Computed values

When Cs2NaIrO4 (#139) is calculated with r2SCAN meta-GGA, the net moment is 0.00 μB/atom.

We ran PBEsol with Hubbard-I f levels on Sm2Bi (#139) and found that its computed gap in the Hubbard-I limit, where it is zero or a 4f level sets it is 0.0 eV.